Calculated properties

Q: What does LDA give for ZrAuGe₂ (space group P4/mmm)?
A: The wavenumber of the lowest-lying optical phonon at the Brillouin zone centre (negative if imaginary) is 80.56 1/cm.

Q: What does r2SCAN give for Zn₃IrSn₈ (space group Pm3̄m)?
A: The average DOS within approximately ±0.4 eV of the Fermi level is 0.488 states/eV per atom.

Q: What does optB88-vdW give for HfZr2Rh6Ga3 (space group Immm) (at 7.5 GPa)?
A: The average DOS within approximately ±0.4 eV of the Fermi level is 0.300 states/eV per atom.

Q: What does PET-MAD-S 1.6 (machine-learned potential) give for BaSrAg (space group I4mm) (remark: without LO-TO splitting)?
A: The highest-frequency Γ mode without LO–TO splitting is 102 1/cm.

Q: What does r²SCAN+D3(BJ) give for Ga₂Se₂S (space group Cm) (-1.5% isotropic strain within the (100) plane)?
A: The lattice parameter along the a axis is 19.41 Å, the cell length b is 3.696 Å, the unit-cell parameter c is 6.060 Å, the density is 5.034 g/cm3, the average distance from each atom to its closest neighbor is 2.365 Å and the shortest S–neighbor distance in the first coordination shell is 2.283 Å.

Q: What does HSE06 give for V₆CN₅ (space group Amm2) (constrained to the Ta₆CN₅ lattice)?
A: The average DOS within approximately ±0.4 eV of the Fermi level is 0.182 states/eV per atom.

Task: estimate the PBEsol result for LaGd₂In₃ (space group P4/mmm).
Answer: wavenumber of the lowest-lying optical phonon at the Brillouin zone centre (negative if imaginary) 56.66 1/cm

Task: estimate the PBEsol result for La₂AsN (space group P4/mmm).
Answer: wavenumber of the lowest-lying optical phonon at the Brillouin zone centre (negative if imaginary) -219.6 1/cm